DFT results

PBEsol ΔSCF on r²SCAN geometries run on TiN(111)–orthorhombic Hf0.5Zr0.5O2–TiN(111) sandwich structure with its oxygen content raised by 5.6 atoms/nm², added F atom (bonded to 2 Hf at 2.13 to 2.17 Å and 1 Ti at 2.20 Å; 2.0 Å into the orthorhombic Hf0.5Zr0.5O2 from the electrode's outer plane that the polarization points towards) at F on O's site (2.0 Å into the orthorhombic Hf0.5Zr0.5O2 from the electrode's outer plane that the polarization points towards) in a stack (remark: atoms' shifts narrowly missed their lab check; one small model of the interface; the oxide has a head-to-head domain wall; the oxide's binding energies are probably too high) finished: F 1s core-electron binding energy (CEBE) from the Fermi level, with one-line calibration to experiment = 686.10 eV
HSE06 on r²SCAN geometries run on amorphous multicomponent oxide with In, Ga and Zn cations in a mole ratio of 5:1:6, O atom (bonded to 4 Zn at 1.89 to 2.09 Å), pristine, quenched model 3 (remark: such values missed their lab check; a learned potential made the glass) finished: ¹⁷O NMR quadrupolar coupling parameter C_Q = -2.89 MHz
HSE06 on r²SCAN geometries run on gallium arsenide (F-43m), glide on (111) with slip vector 1/2[1-10], on the shuffle plane (remark: not checked against measurements; the cell has little or no gap) finished: unstable SFE with out-of-plane relaxation only = 1347 mJ/m²
HSE06 ΔSCF on r²SCAN+rVV10 geometries run on hydroxylated α-cristobalite SiO2(101) (single silanols, 4.9 OH/nm²), N atom (in C6H17N3Sn; bonded to 2 C and Sn; accepting an H bond from O; one of 3 alike) of the adsorbed product of the step O-Sn(NMe2)3* + H → O-Sn(NMe2)2(NMeCH2)* + H2 (earlier: Sn(NMe2)4 binds at O-H and loses NMe2 as HNMe2), areal coverage of 0.61 per square nanometer (remark: its lab check passed, but had no case like this; the product may have lower forms; less sure, as electrons probably drifted into a level that the hole pulls down) finished: N 1s XPS binding energy referred to the vacuum level of the surface before adsorption and calibrated to a single measured peak = 404.51 eV